Simulation summary

| Crystal | Symmetry | Case | Theory | E_form [eV/atom] | experimental value |
|---|---|---|---|---|---|
| rock-salt AgI | - | - | HSE06+D3 | -0.29 | AgI (phase not stated): formation enthalpy -61.8 kJ/mol (298 K) |
| Yb6Ni3Al7O24 | I-43d | - | r2SCAN | -2.95 | - |
| Rb5LiC36F6 | Pm | - | r²SCAN+rVV10 | -0.70 | - |
| CdZnV4O8 | I-4 | - | r²SCAN+U | -2.26 | - |
| YFe2Ge2 | I4/mmm | spin-unpolarized | r2SCAN | -0.27 | - |
| SrHg2Ge2 | I4/mmm | - | r2SCAN | -0.28 | - |
| KTe | P-62m | - | PBE | -0.85 | - |
| Th3Bi4 | I-43d | - | r²SCAN+rVV10 | -0.82 | - |
| Cs2CN2 | C2/m | - | PBE | -0.42 | - |
| LaB3O6 | C2/c | - | r²SCAN+rVV10 | -3.02 | - |
| ZnVO3 | Cmcm | - | r2SCAN | -2.23 | - |
| TlRu2O4(PO4) | C2 | - | r2SCAN | -1.42 | - |